First-principles data

* 20-micron film of diamond-structure carbon containing 2 × 10¹⁵ dopants per cm³: Quantum ESPRESSO (PBE) (remark: an upper limit) base-10 logarithm of the tunnel current density at breakdown -20 A/cm²
* 0.7 µm of AlP, doped to 1e15 cm⁻³: band-to-band tunnelling in the simulated diode, from HSE06-matched PBE bands (remark: an upper limit) base-10 logarithm of the tunnel current density at breakdown -20 A/cm²
* 10 µm of 2H-BN, doped to 2e15 cm⁻³: VASP (PBE) (remark: an upper limit) base-10 logarithm of the tunnel current density at breakdown -20 A/cm²
* 10 µm thick 2H-SiC layer with a doping concentration of 7 × 10¹⁵ cm⁻³: VASP (PBE) (remark: an upper limit) base-10 logarithm of the tunnel current density at breakdown -20 A/cm²